crystal  space group  case  method  remark  result  measured
BaAgCrTe₃  P2₁/m  ferromagnetic (010) planes stacked antiferromagnetically  HSE06 hybrid DFT  -  calculated lowest direct band-gap energy E_dir 0.872 eV; largest atomic spin magnetic moment 3.479 μ_B  -
FeCo₁₀Ni  Pmm2  -  DFT (PBEsol)  -  volume 10 Å3/atom  -
Ti3NbSi2  Cmme  -  DFT (PBEsol)  -  near-Fermi-level density of states (DOS, window half-width ≈ 0.4 eV) 0.627 states/eV per atom; total-energy difference E − E(ordered Fmm2) 7.866 meV atom⁻¹  -
Ca₂CrO₃I  P4/nmm  -  LDA+U  -  magnetic moment per atom 0.4 μB/atom  -
GaAsAl4N2P4  Cm  -  SCAN+rVV10  doubtful: it includes the strain energy of another functional's geometry  formation energy from the elements -0.6 eV atom⁻¹  -
C₁₄H₄Se₁₂  P2₁  at the lattice parameters of C₁₄H₄S₁₂  r2SCAN+D4  -  electron band mass 3.38 m_e  -
tetragonal zircon BiVO₄  I4₁/amd  (001) plane strained biaxially by +2.4%  r2SCAN meta-GGA  -  unit-cell edge length a 7.485 Å; unit-cell edge length c 6.365 Å; calculated density 6.034 g/cm3; average nearest-neighbor distance ⟨d_NN⟩ 1.845 Å; min. Bi–1NN distance 2.457 Å; largest Bi–ligand distance in the first coordination shell 2.487 Å  unstrained BiVO4 (dreyerite, I41/amd): density 6.25 g/cm³ (X-ray); unstrained BiVO4 (dreyerite, zircon type, I41/amd): a = 7.303, c = 6.458 Å
C₂ZnN₂Se₂  P2₁/c  -  r2SCAN meta-GGA  -  m_h* (harmonic average over directions) 1.607 m_e  -
In₂Te₃  Cmc2₁  +1% (001) biaxial strain, out-of-plane dimension fixed  r2SCAN+D3(BJ)  -  strain energy E_s 1.193 meV atom⁻¹; average in-plane normal stress (+ tensile, − compressive) 0.570 GPa  -
Mg2MnN3  P-1  -2% uniaxial strain along [001]  PBEsol+DMFT  -  largest long-lived d-shell local moment in the paramagnetic state 0.806 μ_B; max. d-shell μ_inst 1.947 μ_B; quasiparticle mass enhancement factor m*/m_b 2.198  -
ScPtAg2  P4/mmm  -  r2SCAN+SOC  -  near-Fermi-level density of states (DOS, window half-width ≈ 0.2 eV) 0.591 states/eV per atom  -
Fe₂Ga₂O₅  P-3m1  ferromagnetic (11-20) planes stacked antiferromagnetically  DFT-LDA  -  near-Fermi-level density of states (DOS, window half-width ≈ 0.4 eV) 0.655 states/eV per atom; largest atomic spin magnetic moment 3.519 μ_B  -
NbMoTe4  -  sheet  optB86b-vdW  -  WF 5.0 eV  -
InGa₅P₃As₃  Pmm2  -  DFT (PBEsol)  -  wavenumber of the lowest-lying optical phonon at the Brillouin zone centre (negative if imaginary) 57.33 1/cm  -
CClSb  I4mm  under 1.5 GPa pressure  HSE06+D3  -  unit-cell edge length a 5.182 Å; unit-cell edge length c 7.034 Å; calculated density 2.975 g/cm3; average nearest-neighbor distance ⟨d_NN⟩ 1.701 Å; mean radius of the first coordination shell around the antimony site 1.855 Å  -
Ni4Mn3Fe  I4/mmm  -  DFT (PBEsol)  -  calculated band gap E_g 0.0 eV  -
Zr2Ta2NbRu  C2/m  -  BLYP  -  near-Fermi-level density of states (DOS, window half-width ≈ 0.2 eV) 0.843 states/eV per atom  -
Ti6CrSb2  Amm2  +1% uniaxial strain along [001]  WC  -  near-Fermi-level density of states (DOS, window half-width ≈ 0.2 eV) 1.087 states/eV per atom  -
B1 YN  -  under +3.38% shear between [001] and [110]  HSE06 hybrid DFT  -  average nearest-neighbor distance ⟨d_NN⟩ 2.441 Å; min. Y–1NN distance 2.441 Å; largest Y–ligand distance in the first coordination shell 2.441 Å  -
Sn₂SiSe₃S  Cm  Cm-ordered, unlike-pair fraction 33%  DFT (PBEsol)  -  energy relative to the Cm ordering with 56% unlike pairs -6.230 meV atom⁻¹  -
Mo₃Al₂  P4/mbm  under 10 GPa pressure  MACE-MPA-0 (machine-learned potential)  -  volume 14 Å3/atom  -
ZrP₂O₆Cl₂  P-3m1  -  rev-vdW-DF2  -  formation energy from the elements -2.4 eV atom⁻¹  -
Ni2CuSn4  R-3m  -  optPBE-vdW  -  calculated band gap E_g 0.0 eV  -
IF₅  Cmc2₁  +3% (001) biaxial strain, out-of-plane dimension fixed  rev-vdW-DF2  -  strain energy E_s 1.546 meV atom⁻¹; average in-plane normal stress (+ tensile, − compressive) 0.476 GPa  -
ZrV₂N  Cmmm  under 15 GPa pressure  DFT (PBEsol)  -  calculated band gap E_g 0.0 eV  -
Sc₄Ni₆SnGe₃  Pm  -  DFT (PBEsol)  -  near-Fermi-level density of states (DOS, window half-width ≈ 0.4 eV) 0.644 states/eV per atom  -
cubic SnO₂  Pa-3  under +3.38% shear between [110] and [001]  QSGW  -  calculated band gap E_g 3.5 eV  unstrained SnO2 (phase not stated): band gap 3.6 eV (macroscopic bulk)
CdHg3S2Te2  R3m  +2% uniaxial strain along [1-100]  DFT (PBEsol)  -  volume 30 Å3/atom  -
SrC₂  P-1  at the lattice parameters of CaC₂  DFT (PBEsol)  -  calculated lowest direct band-gap energy E_dir 1.916 eV  -
B4AlP3As2  Imm2  -  MS0  -  volume 14 Å3/atom  -
HfNbS₄  P-3m1  -  HISS  -  calculated band gap E_g 0.0 eV  -
magnetite (Fe3O4)  Fd-3m  +2% uniaxial strain along [110], other dimensions held  r2SCAN meta-GGA  -  average nearest-neighbor distance ⟨d_NN⟩ 1.937 Å; min. Fe–1NN distance 1.886 Å; largest Fe–ligand distance in the first coordination shell 2.081 Å  -